- θ-CuAl2(101), Al/Cu-terminated, covered by an atomic O adlayer, in-plane cell area 1.41 nm²: rev-vdW-DF2 (remark: lies above a mixture of thinner and denser layers in rev-vdW-DF2) work function (2.1 per nm²) 4.63 eV, mean Bader charge per adsorbate (2.1 per nm²) -1.72 e, work function (4.3 per nm²) 4.64 eV, mean Bader charge per adsorbate (4.3 per nm²) -1.71 e
- OsSi (space group No. 221), free-standing (100) nanofilm (thickness 1.91 nm), 13-layer slab, Si-terminated on both sides: r2SCAN (remark: this method missed its lab check on elements' work functions; magnetic here, unlike the bulk, perhaps spuriously) work function 5.26 eV
- Cl adsorbed on clean RuAl(110), coverage 12.0 nm⁻², surface area of 1.00 nm² per cell: rev-vdW-DF2//r2SCAN+rVV10 (remark: a rebuilt layer, which a real surface needn't reach; r2SCAN+rVV10 missed its lab check on level shifts; r2SCAN+rVV10's magnetism here may be an artefact) work function 5.42 eV, change in work function from the unmodified surface 0.49 eV
- a rearranged form of bare C54-TiSi2(001), after adsorbing 5.1 S per nm², 1.57 nm² cell: RPBE//r2SCAN+rVV10 (remark: a rebuilt layer, which a real surface needn't reach) work function 4.42 eV, change in work function from the unmodified surface 0.12 eV
- Rh (space group No. 225), free-standing (111) nanofilm (thickness 3.08 nm), thickness: 14 atomic layers, adsorbate: H (ordered, top side only), coverage: 8 atoms/nm²: PBEsol on rescaled r2SCAN geometries (remark: this method missed its lab check on elements' work functions) work function (mean of the top and bottom faces) 5.29 eV
- Al3Hf (space group No. 139), free-standing (112) nanofilm (thickness 2.35 nm), D0₂₂ structure, 10 atomic layers: r2SCAN (remark: this method missed its lab check on elements' work functions) work function 4.05 eV
- copper (100) surface, bare before adsorption, with 1.0 × 10¹⁴ F atoms/cm² adsorbed, surface area of 1.01 nm² per cell: RPBE//r2SCAN+rVV10 (remark: r2SCAN+rVV10 missed its lab check on level shifts) work function 4.63 eV, change in work function from the unmodified surface 0.29 eV
- an adlayer of NH on Al/Cu-terminated η2-CuAl(001) (axes b < c < a), 1.23 nm² cell: rev-vdW-DF2 work function (0.8 per nm²) 3.83 eV, mean Bader charge per adsorbate (0.8 per nm²) -1.45 e
- MoP (space group No. 187), free-standing (11-20) nanofilm (thickness 1.13 nm), thickness: 7 atomic layers, adsorbate: Cl (ordered, top side only), coverage: 5.6 atoms/nm²: RPBE on rescaled r2SCAN geometries (remark: this method missed its lab check on elements' work functions) work function (mean of the top and bottom faces) 4.63 eV
- AuAl2 (space group No. 225), free-standing (111) nanofilm (thickness 0.35 nm), 3 atomic planes, both surfaces ending in Al 0.87 Å above the adjacent Au plane as cut: r2SCAN (remark: this method missed its lab check on elements' work functions) work function 4.20 eV
- adsorbed layer of AlCl on Al-terminated Ni2Al3(10-11), in-plane cell area 1.21 nm²: rev-vdW-DF2 (remark: at best metastable in rev-vdW-DF2) work function (10.8 per nm²) 4.92 eV, mean Bader charge per adsorbate (10.8 per nm²) -0.20 e
- TaP (space group No. 109), free-standing (001) nanofilm (thickness 0.57 nm), thickness: 4 atomic layers, termination: asymmetric (Ta on top), adsorbate: Cl (ordered, top side only), coverage: 9 atoms/nm²: r2SCAN (remark: this method missed its lab check on elements' work functions) work function (mean of the top and bottom faces) 5.29 eV
- TaSi2 (space group P6222), free-standing 0.83 nm diameter [2-1-10] nanowire, 18 atoms per repeat, as Ta6Si12: r2SCAN (remark: this method missed its lab check on elements' work functions; partly reconstructed from the ideal cut) work function 4.63 eV
- ZrN (space group No. 225), free-standing (100) nanofilm (thickness 2.29 nm), 10-atomic-layer-thick film: r2SCAN (remark: this method missed its lab check on elements' work functions) work function 2.12 eV
- TaN (space group No. 187), free-standing (11-20) nanofilm (thickness 2.94 nm), 20-atomic-layer-thick film: r2SCAN (remark: this method missed its lab check on elements' work functions; magnetic here, unlike the bulk, perhaps spuriously) work function 4.28 eV
- Ni2Si (space group No. 62), free-standing (010) nanofilm (thickness 0.37 nm), 2-atomic-layer-thick film: RPBE on rescaled r2SCAN geometries (remark: this method missed its lab check on elements' work functions) work function 4.61 eV